First-principles data

LAK on r2SCAN geometries run on low-density amorphous InGaZnO4 (5.53 g/cm³), O atom (bonded to 2 In and 1 Ga; 3.03 Å from the defect) at an O vacancy holding two H (charge +2; as one H on metal and a hydroxyl; the missing O was bonded to 2 In, 1 Ga and 1 Zn; nearest metals Ga at 1.7 Å, Zn at 2.0 Å, In at 2.6 Å, In at 2.9 Å and Ga at 3.1 Å) (remark: such values missed their lab check; a learned potential made the glass) finished: ¹⁷O quadrupole coupling constant (C_Q) = 3.01 MHz